Computed values

PET-OMAD-S (machine-learned potential) predicts that La8Al2Ge(001) (C2/m) (slab thickness = 13.4 Å) has a surface energy per unit area of 0.69 J/m^2.

DFT (PBEsol) gives CaCuAs (P-62m) an elastic constant C44 of 57.35 GPa, a ν_VRH of 0.247, a longitudinal sound speed in the polycrystalline material of 5.027 km s⁻¹, a transverse wave speed cT in a polycrystalline solid of 2.914 km s⁻¹ and a θD from elastic constants of 366.2 K.

WC predicts that the (100) surface of Ruddlesden-Popper Ba2ZrO4 (I4/mmm) (6.3 Å film) (remark: doubtful: it includes the strain energy of another functional's geometry) has a surface energy per unit area of 1.08 J/m^2.

HSE06 hybrid DFT predicts that neutral V_In (site 1 of 4) in IrIn5 (Pmma) (24-atom supercell) has a N(E) within ~0.4 eV of EF of 0.381 states/eV per atom.

HSEsol predicts that hexagonal Na3P (P63/mmc) has a theoretical electronic band gap of 1.10 eV.

PET-OMat-S (machine-learned potential) predicts that Ni4Co8PdPt3 (P3m1) has a Hill shear modulus of 90.03 GPa, a VRH Young's modulus of 235.0 GPa, an elastic constant C11 of 348.8 GPa, an elastic constant C12 of 153.0 GPa, an elastic constant C13 of 113.6 GPa and an elastic constant C33 of 350.4 GPa.

DFT (PBEsol) gives Se_Te in Mg2Cd2S3Te (P3m1) (sublattice concentration 1/4) a substitution energy E_sub of -0.73 eV.

HISS predicts that Cd3Zn2S2Te3(100) (Imm2) (slab thickness = 8.6 Å) has an electron affinity (EA) of 3.58 eV.

r2SCAN meta-GGA predicts that Rb3TlTa2S2Br10 (Pmm2) (remark: doubtful) has a harmonic mean of the directional hole effective masses of 1.294 m_0.

r²SCAN+rVV10+SOC predicts that CsScS2(11-20) (R3m) (slab thickness = 13.4 Å) has a surface energy per unit area of 0.56 J/m^2.

HSE06 hybrid DFT gives MgPd4In3 (I4/mmm) a N(E) within ~0.4 eV of EF of 0.277 states/eV per atom.

r²SCAN+rVV10 predicts that a neutral Mg-on-In antisite in Mg3Pd4In2 (P-3m1) (36-atom cell, from the pure elements) has a defect formation enthalpy ΔHf of 0.09 eV.

DFT-LDA gives K2HfF6 (P-62m) an average volume per atom of 12.7 Å^3/atom.

TASK predicts that Sr2Ag2ZrS5(010) (C2/m) (slab thickness = 5.8 Å) has an IP of 4.69 eV.

optB88-vdW gives Fe6Co2Pd3Ni (P4mm) a N(E) within ~0.4 eV of EF of 0.889 states/eV per atom, a spin polarisation near the Fermi level of -56.71 % and a maximum site-projected spin moment of 2.861 Bohr magnetons.

r²SCAN+SOC gives Mg2ScPd2(0001) (P-3m1) (slab thickness = 11.0 Å) a work function of 3.43 eV.

OFR2 gives BaNiO3(11-20) (P63mc) (slab thickness = 11.2 Å) (remark: doubtful: it includes the strain energy of another functional's geometry) a surface energy per unit area of 0.98 J/m^2.

DFT (PBEsol) gives the (10-10) surface of MnHfF6 (R-3) (8.3 Å film) a surface energy per unit area of 0.55 J/m^2.

HSE06 hybrid DFT predicts that W4Mo3 (R3m) has a N(E) within ~0.2 eV of EF of 0.355 states/eV per atom.

r²SCANh predicts that K5AuO2Te (P4/mmm) has a theoretical widest band gap in the vicinity of the Fermi level of 2.225 eV and a theoretical highest occupied to lowest unoccupied eigenvalue gap of 2.225 eV.

BLYP+D3 gives NaLi3O4 (C2/m) (remark: doubtful: it includes the strain energy of another functional's geometry) an alloy formation enthalpy from the P63/mmc parent compounds LiO and NaO of 56.27 meV atom⁻¹.

r2SCAN meta-GGA gives neutral V_Sr in SrHgSn (Cmc21) (24-site supercell, all Δμ = 0 relative to the elemental phases) a defect formation enthalpy ΔHf of 2.70 eV.

rVV10 gives neutral v_W (next to 5 S and 1 Se) in W2V2S7Se (Cm) (24-atom supercell) (remark: doubtful: it relaxed to a cell whose proportions differ from the given one's by over 8%) a N(E) within ~0.4 eV of EF of 0.422 states/eV per atom, a spin polarisation near the Fermi level of -22.82 %, a total spin moment per cell of 3.383 Bohr magnetons and a maximum site-projected spin moment of 0.767 Bohr magnetons.

vdW-DF-C09 gives Fe(001) (Fm-3m) (slab thickness = 10.2 Å) a N(E) within ~0.2 eV of EF of 1.280 states/eV per atom, a spin polarisation near the Fermi level of 0.10 % and a maximum site-projected spin moment of 2.670 Bohr magnetons.

HSE06 hybrid DFT gives Fe substituting for Co (next to 5 Co, 2 Nb and 6 Ti) in Ti5NbCo6 (C2/m) (1 in 12) a substitution energy E_sub of 0.85 eV.

DFT-LDA predicts that an isolated sheet of HfTeSe4 (P2/m) (number of layers: 3) has an IP of 5.81 eV.

r2SCAN meta-GGA predicts that Pt_Pd (4-fold site) in La2Pd3AgP4 (C222) (sublattice concentration 1/9) has a lattice constant a of 6.178 Å, a lattice parameter b of 6.188 Å, a unit cell dimension c of 9.664 Å, an average distance from the dopant site to its 4 nearest neighbors of 2.537 Å and a change in cell volume per atom of -0.029 %.

DFT-LDA gives HfPtPd2(001) (Cmcm) (slab thickness = 6.9 Å) a N(E) within ~0.2 eV of EF of 0.476 states/eV per atom.

HSE06 hybrid DFT predicts that Au4InSnSb2(100) (I4/mmm) (slab thickness = 8.5 Å) (remark: doubtful: it includes the strain energy of another functional's geometry) has a surface energy per unit area of 0.32 J/m^2.

BLYP predicts that Ga substituting for Si (8-fold site) in V3Ni4Si4 (Immm) (1 in 12) has a N(E) within ~0.4 eV of EF of 0.861 states/eV per atom, a spin polarisation near the Fermi level of 8.61 %, a total spin moment per cell of 3.964 Bohr magnetons and a maximum site-projected spin moment of 0.553 Bohr magnetons.

EV93 predicts that SrY2Te4(010) (Cmcm) (slab thickness = 14.2 Å) has an electron affinity (EA) of 4.69 eV.

DFT-LDA gives Ga2TeSe (Pnma) a harmonic mean of the directional hole effective masses of 0.189 m_0.